DFT results

Pb2PdO6 (Pnnm, orthorhombic) | r2SCAN + SOC | valence-band spin splitting 0.00 meV | linear-in-k valence-band spin-splitting parameter 0.00 eV Å | spin-orbit-induced spin splitting in the conduction band 0.00 meV | conduction-band spin-splitting coefficient α 0.00 eV Å
SrCa2TeO6 (R-3) | r2SCAN + SOC | valence-band spin splitting 0.00 meV | linear-in-k valence-band spin-splitting parameter 0.00 eV Å | spin-orbit-induced spin splitting in the conduction band 0.00 meV | conduction-band spin-splitting coefficient α 0.00 eV Å
RbNa2GaI4 (P2/m, monoclinic) | r2SCAN + SOC | valence-band spin splitting 0.00 meV | linear-in-k valence-band spin-splitting parameter 0.00 eV Å | spin-orbit-induced spin splitting in the conduction band 0.00 meV | conduction-band spin-splitting coefficient α 0.00 eV Å
LiSc2TaO6 (R3, rhombohedral) | r2SCAN + SOC | valence-band spin splitting 16 meV | spin-orbit-induced spin splitting in the conduction band 71 meV
C5H11NO (P21/c, monoclinic) | r2SCAN + SOC | valence-band spin splitting 0.00 meV | linear-in-k valence-band spin-splitting parameter 0.00 eV Å | spin-orbit-induced spin splitting in the conduction band 0.00 meV | conduction-band spin-splitting coefficient α 0.00 eV Å
Ca3GeO4Cl2 (Pnma, orthorhombic) | r2SCAN + SOC | valence-band spin splitting 0.00 meV | linear-in-k valence-band spin-splitting parameter 0.00 eV Å | spin-orbit-induced spin splitting in the conduction band 0.00 meV | conduction-band spin-splitting coefficient α 0.00 eV Å
C6H16N2O7P2Zn (P-1) | r2SCAN + SOC | valence-band spin splitting 0.00 meV | linear-in-k valence-band spin-splitting parameter 0.00 eV Å | spin-orbit-induced spin splitting in the conduction band 0.00 meV | conduction-band spin-splitting coefficient α 0.00 eV Å
Sr(N3)Cl (P21/m, monoclinic) | r2SCAN + SOC | valence-band spin splitting 0.00 meV | linear-in-k valence-band spin-splitting parameter 0.00 eV Å | spin-orbit-induced spin splitting in the conduction band 0.00 meV | conduction-band spin-splitting coefficient α 0.00 eV Å